DFT results

At the DFT-r2SCAN level, an O atom (bonded to 2 In and 2 Zn; 3.91 Å from the defect) at an O vacancy with one H 2.9 Å away (charge -1; as H on metal; the missing O was bonded to 2 In, 1 Ga and 1 Zn; the metals nearest to the vacant site are In at 1.4 Å, Ga at 1.7 Å, In at 2.5 Å, Zn at 2.5 Å and In at 3.6 Å) in amorphous multicomponent oxide with In, Ga and Zn cations in a mole ratio of 3:1:1 (remark: not checked against measurements; a learned potential made the glass; metals trap two of the electrons, and in HSE06 such forms are almost never as stable as charge +1; without the cell's charged background, about 0.2 eV higher per unit of positive charge; with the core hole its sign may differ) shows an initial-state O 1s core-level binding energy shift relative to the O average in the defect-free film of 0.17 eV and an initial-state O 1s core-level shift (CLS) from the same atom's binding energy in the pristine structure of -0.04 eV.

According to DFT-r2SCAN, an O atom (bonded to 3 Ga; 3.03 Å from the defect) at an O vacancy (charge 0; the missing O was bonded to 2 In and 2 Ga; nearest metals Ga at 1.5 Å, In at 1.8 Å, In at 2.2 Å, Ga at 2.5 Å and Ga at 3.7 Å) in amorphous indium-gallium oxide (1:2 In:Ga) (remark: not checked against measurements; a learned potential made the glass; with the core hole its sign may differ) has an initial-state O 1s core-level binding energy shift relative to the O average in the defect-free film of 0.03 eV and an initial-state O 1s core-level shift (CLS) from the same atom's binding energy in the pristine structure of -0.19 eV.

At the DFT-r2SCAN level, an O atom (bonded to 2 Ga and 1 Zn; 2.81 Å from the defect) at an O vacancy holding two H (charge 0; as two H on metals; the missing O was bonded to 2 Ga and 2 Zn; nearest metals Zn at 1.7 Å, Ga at 2.0 Å, Ga at 2.2 Å, Zn at 2.4 Å and Zn at 3.5 Å) in amorphous gallium-zinc oxide (2:1 Ga:Zn) (remark: not checked against measurements; a learned potential made the glass; with the core hole its sign may differ) shows an initial-state O 1s core-level binding energy shift relative to the O average in the defect-free film of 0.19 eV and an initial-state O 1s core-level shift (CLS) from the same atom's binding energy in the pristine structure of -0.30 eV.

At the DFT-r2SCAN level, an O atom (bonded to 1 In, 1 Ga and 2 Zn; 3.22 Å from the defect) at interstitial H (charge +1; as a hydroxyl; nearest metals Zn at 2.4 Å, Zn at 2.5 Å, In at 2.5 Å, Ga at 2.7 Å and In at 2.7 Å) in amorphous multicomponent oxide with In, Ga and Zn cations in a mole ratio of 2:1:3 (remark: not checked against measurements; a learned potential made the glass; includes a lasting rearrangement of the glass; without the cell's charged background, about 0.2 eV higher per unit of positive charge; with the core hole its sign may differ) shows an initial-state O 1s core-level binding energy shift relative to the O average in the defect-free film of 0.21 eV and an initial-state O 1s core-level shift (CLS) from the same atom's binding energy in the pristine structure of 0.01 eV.

According to DFT-r2SCAN, an O atom (bonded to 2 Ga and 1 Zn; 2.77 Å from the defect) at an O vacancy with one H 3.8 Å away (charge -1; as H on metal; the missing O was bonded to 1 In, 1 Ga and 2 Zn; the metals nearest to the vacant site are Zn at 1.6 Å, In at 1.6 Å, Zn at 2.1 Å, Zn at 2.4 Å and Ga at 2.9 Å) in amorphous multicomponent oxide with In, Ga and Zn cations in a mole ratio of 1:1:4 (remark: not checked against measurements; a learned potential made the glass; it may ionize in a larger cell; metals trap two of the electrons, and in HSE06 such forms are almost never as stable as charge +1; without the cell's charged background, about 0.2 eV higher per unit of positive charge; with the core hole its sign may differ) has an initial-state O 1s core-level binding energy shift relative to the O average in the defect-free film of 0.05 eV and an initial-state O 1s core-level shift (CLS) from the same atom's binding energy in the pristine structure of 0.04 eV.

At the DFT-r2SCAN level, an O atom (bonded to 2 In and 2 Ga; 2.94 Å from the defect) at interstitial H (charge -1; as a hydroxyl; nearest metals Ga at 2.4 Å, In at 2.7 Å, Ga at 2.8 Å, Ga at 3.0 Å and Ga at 3.0 Å) in amorphous multicomponent oxide with In, Ga and Zn cations in a mole ratio of 3:2:1 (remark: not checked against measurements; a learned potential made the glass; metals trap two of the electrons, and in HSE06 such forms are almost never as stable as charge +1; without the cell's charged background, about 0.2 eV higher per unit of positive charge; with the core hole its sign may differ) shows an initial-state O 1s core-level binding energy shift relative to the O average in the defect-free film of -0.41 eV and an initial-state O 1s core-level shift (CLS) from the same atom's binding energy in the pristine structure of -0.77 eV.

At the DFT-r2SCAN level, an O atom (bonded to 2 In and 1 Ga; 2.75 Å from the defect) at an O vacancy with one H 3.5 Å away (charge -1; as H on metal; the missing O was bonded to 2 In and 1 Zn; the metals nearest to the vacant site are In at 1.6 Å, Zn at 1.7 Å, Zn at 1.8 Å, In at 3.6 Å and Zn at 4.0 Å) in amorphous multicomponent oxide with In, Ga and Zn cations in a mole ratio of 2:1:2 (remark: not checked against measurements; a learned potential made the glass; metals trap two of the electrons, and in HSE06 such forms are almost never as stable as charge +1; without the cell's charged background, about 0.2 eV higher per unit of positive charge; with the core hole its sign may differ) shows an initial-state O 1s core-level binding energy shift relative to the O average in the defect-free film of 0.23 eV and an initial-state O 1s core-level shift (CLS) from the same atom's binding energy in the pristine structure of -0.18 eV.

According to DFT-r2SCAN, an O atom (bonded to 3 Ga; 1.76 Å from the defect) at interstitial H (charge -1; as a hydroxyl; nearest metals Ga at 2.3 Å, Ga at 2.5 Å, Ga at 2.6 Å, Ga at 2.7 Å and Ga at 2.7 Å) in amorphous In-Ga oxide (In:Ga = 1:5) (remark: not checked against measurements; a learned potential made the glass; metals trap two of the electrons, and in HSE06 such forms are almost never as stable as charge +1; includes a lasting rearrangement of the glass; without the cell's charged background, about 0.2 eV higher per unit of positive charge; with the core hole its sign may differ) has an initial-state O 1s core-level binding energy shift relative to the O average in the defect-free film of -0.39 eV and an initial-state O 1s core-level shift (CLS) from the same atom's binding energy in the pristine structure of -0.91 eV.

According to DFT-r2SCAN, an O atom (bonded to 4 In; 3.84 Å from the defect) at interstitial H (charge -1; as H on metal; nearest metals In at 1.8 Å, In at 2.0 Å, In at 2.9 Å, In at 3.1 Å and In at 3.1 Å) in am-In₂O₃ (remark: not checked against measurements; a learned potential made the glass; usually not the lowest form at this charge; includes a lasting rearrangement of the glass; without the cell's charged background, about 0.2 eV higher per unit of positive charge; with the core hole its sign may differ) has an initial-state O 1s core-level binding energy shift relative to the O average in the defect-free film of 0.24 eV and an initial-state O 1s core-level shift (CLS) from the same atom's binding energy in the pristine structure of -0.01 eV.

At the DFT-r2SCAN level, an O atom (bonded to 2 In and 2 Zn; 2.85 Å from the defect) at an O vacancy holding two H (charge +2; as one H on metal and a hydroxyl; the missing O was bonded to 2 In and 2 Zn; nearest metals In at 1.9 Å, Zn at 2.1 Å, Zn at 2.2 Å, In at 2.6 Å and Zn at 3.7 Å) in amorphous multicomponent oxide with In, Ga and Zn cations in a mole ratio of 5:1:3 (remark: not checked against measurements; a learned potential made the glass; without the cell's charged background, about 0.2 eV higher per unit of positive charge; with the core hole its sign may differ) shows an initial-state O 1s core-level binding energy shift relative to the O average in the defect-free film of 0.34 eV and an initial-state O 1s core-level shift (CLS) from the same atom's binding energy in the pristine structure of 0.41 eV.

According to DFT-r2SCAN, an O atom (bonded to 2 Ga and 1 Zn; 3.84 Å from the defect) at an O vacancy holding one H (charge -1; as H on metal; the missing O was bonded to 2 Ga and 1 Zn; nearest metals Ga at 1.2 Å, Ga at 1.7 Å, Zn at 2.7 Å, Ga at 3.5 Å and Zn at 3.6 Å) in amorphous gallium-zinc oxide (1:1 Ga:Zn) (remark: not checked against measurements; a learned potential made the glass; metals trap two of the electrons; without the cell's charged background, about 0.2 eV higher per unit of positive charge; with the core hole its sign may differ) has an initial-state O 1s core-level binding energy shift relative to the O average in the defect-free film of 0.07 eV and an initial-state O 1s core-level shift (CLS) from the same atom's binding energy in the pristine structure of -0.04 eV.

At the DFT-r2SCAN level, an O atom (bonded to 1 In and 3 Zn; 3.50 Å from the defect) at interstitial H (charge +1; as a hydroxyl; nearest metals Zn at 2.2 Å, Zn at 2.4 Å, Zn at 2.6 Å, Zn at 2.7 Å and In at 2.8 Å) in amorphous In-Zn oxide (In:Zn = 1:5) (remark: not checked against measurements; a learned potential made the glass; without the cell's charged background, about 0.2 eV higher per unit of positive charge; with the core hole its sign may differ) shows an initial-state O 1s core-level binding energy shift relative to the O average in the defect-free film of 0.02 eV and an initial-state O 1s core-level shift (CLS) from the same atom's binding energy in the pristine structure of 0.18 eV.